First-principles data

HSE06 ΔSCF on r2SCAN+rVV10 geometries run on α-cristobalite SiO2(101) with 4.9 single silanols per nm², surface O atom (bonded to Si, and to Fe of the adsorbate; 0.3 Å below the adsorbate-free surface's top heavy atom) beside the adsorbed product of the step O-Fe(C5H5)* + H2O → O-Fe(OH)* + CpH (earlier: FeCp2 binds at O-H and loses Cp as CpH), coverage 0.61 per nm² (remark: its lab check passed, but had no case like this; the product may have lower forms; less sure, as electrons probably drifted into a level that the hole pulls down) finished: binding energy Eb of the oxygen 1s level with respect to the vacuum level of the surface without adsorbates (calibrated to one measured line) = 536.24 eV, ΔEB(O 1s) relative to the substrate line = -1.71 eV
ωB97M-V/SMD//B3LYP-D4 run on the aqueous cleavage of the Si-O bond of Si(OH)F2-OSiH3 (a cluster model of SiO2) by acid hydrolysis with H3O⁺, 1 further explicit water, etchant at 1 mol/L, associative path (remark: this method missed its lab check; with so few waters the barrier may be far off) finished: activation free energy at 25 °C (largest rise from the reactants or any earlier minimum) = 102.1 kJ mol⁻¹, log₁₀(k_TST/s⁻¹) per bond (25 °C, [etchant] = 1 M) = -5.1, log k2 (Eyring, per bond, k2 in M⁻¹ s⁻¹, 25 °C, infinite dilution) = -5.1
detailed balance with unit sticking on r2SCAN+rVV10//rev-vdW-DF2 run on cyclo[CH₂CH₂CH₂CH₂CH₂CH₂CH₂CH₂](ads) on Ir(100) (remark: the same calculation in rev-vdW-DF2 missed its lab check on binding energies) finished: log10 of the desorption rate constant in s⁻¹ at 200 °C = 4.6, log10 of the desorption rate constant in s⁻¹ at 300 °C = 6.6, log10 of the desorption rate constant in s⁻¹ at 400 °C = 8.0
HSE06 on r2SCAN geometries run on amorphous In-Zn oxide (In:Zn = 2:1), O atom (bonded to 1 In and 3 Zn; 3.02 Å from the defect) at an O vacancy holding two H (charge 0; as two H on metals; the missing O was bonded to 1 In and 2 Zn; nearest metals Zn at 2.0 Å, In at 2.1 Å, Zn at 2.3 Å, In at 3.4 Å and In at 3.4 Å) (remark: such values missed their lab check; a learned potential made the glass) finished: ¹⁷O quadrupole coupling constant (C_Q) = 2.77 MHz
HSE06 on r2SCAN geometries run on amorphous InZnO_x (In/Zn = 5/1), O atom (of a hydroxyl; neighbours In at 2.18 Å (which has 6 O), In at 2.29 Å (6 O), In at 2.56 Å (6 O); H at 0.975 Å; 0.97 Å from the defect) at interstitial H (charge +1; as a hydroxyl; nearest metals Zn at 2.5 Å, In at 2.6 Å, In at 2.7 Å, In at 2.9 Å and In at 3.1 Å) (remark: such values missed their lab check; a learned potential made the glass) finished: ¹⁷O quadrupole coupling constant (C_Q) = -5.83 MHz, quadrupolar asymmetry = 0.38
HSE06 ΔSCF run on non-crystalline HfO₂ layer over a non-crystalline In₂O₃ underlayer, In atom (bonded to 5 O at 2.12 to 2.31 Å; 2.9 Å from the defect's centre; 3.5 Å into the amorphous In2O3 from the interface) at an O vacancy with 2 N in place of 2 O beside it (charge +6; 0.7 Å into the amorphous In2O3 from the interface) in a stack (remark: atoms' shifts narrowly missed their lab check; one small model of the interface; includes a wider rearrangement of the stack; an unsure alignment; atoms move off their sites; the defect has rebonded away from its first site) finished: change in the same atom's In 3d binding energy on introducing the defect = 1.39 eV
DFT-r2SCAN run on vacancy-compensated Lu-doped Pca2₁ ZrO₂, Lu on 6.25% of cation sites and vacancies on 1.56% of O sites, (001) layer under equibiaxial strain of 0%, one Zr₃₀Lu₂O₆₃ special quasi-random cell, domain-wall-free polarization reversal through the tetragonal phase (remark: the same calculation in r2SCAN+rVV10 missed its lab check; real films switch at far lower fields) finished: intrinsic coercive field from max. dE/dP along the path, forward switching = 8.0 MV/cm, intrinsic coercive field from the maximum slope of the switching path, backward = 6.5 MV/cm
optB88-vdW//rev-vdW-DF2 run on the reaction Rh(EtCp)(chd)* → Rh(cyclo[C(CHCH3)CHCHCHCH])(chd)* + H* on Rh(211) precovered with 11.2 H per nm², 1.78 nm² cell, chd: 1,3-cyclohexadiene (remark: the same calculation in rev-vdW-DF2 missed its lab check on clean surfaces' barriers) finished: activation barrier relative to the adsorbed reactant = 0.64 eV, ETS relative to the gas-phase reactant = -2.06 eV
rev-vdW-DF2 run on reaction Co(iPr-amd)2(g) + 2/3 Si3H8(g) → CoSi2(s) + 2 CH3CH(CH3)NCCH2(g) + 2 CH3CN(g) + C2H4(g) + 17/3 H2(g), iPr-amd: N,N'-diisopropylacetamidinate (remark: this method missed its lab check, putting depositions too far uphill) finished: electronic energy change of the reaction, ΔE = 4.32 eV, ΔG_rxn (200 °C, each gas at 1 bar) = -3.00 eV, ΔG_rxn (300 °C, each gas at 1 bar) = -4.29 eV, ΔG_rxn (400 °C, each gas at 1 bar) = -5.57 eV
DFT-r2SCAN run on Mg substituting for Al at the (211) twin boundary in θ-CuAl2, one solute atom per 0.74 nm² (remark: not checked against measurements) finished: Rice-Wang ΔW_sep per solute, no solute migration to a better surface site after cleavage (< 0 embrittling) = -0.07 eV, Δ(2γ_int), solute left at its as-cleaved site = -0.02 J m⁻², surface segregation energy from a substitutional site in bulk CuAl₂, solute left at its as-cleaved site (negative if bound) = -0.37 eV
r2SCAN-D4//ωB97X-D3(BJ) run on intermediate of the gas-phase oxidative addition IrCp + CH4 → IrH(CH3)Cp, triplet electronic state, with both the bonds the reaction breaks and those it forms (remark: not checked against measurements; strong spin-orbit coupling is left out) finished: 298 K enthalpy referenced to the isolated reactants = -83.3 kJ mol⁻¹
transition-state theory on r2SCAN+rVV10 run on isolated Al adatom at an Sb-alloyed A-type step edge on Al(111) (Sb in alternate edge sites) (remark: this method missed its lab check on barriers; the adatom is metastable, as it's lower once it enters or rearranges the surface; the added element's arrangement is assumed) finished: k_edge per path for hopping along the step foot (T = 25 °C) = 1.2e+08 s⁻¹, k_edge per path for hopping along the step foot (T = 100 °C) = 9.3e+08 s⁻¹, k_edge per path for hopping along the step foot (T = 250 °C) = 9.9e+09 s⁻¹, k_edge per path for hopping along the step foot (T = 400 °C) = 3.7e+10 s⁻¹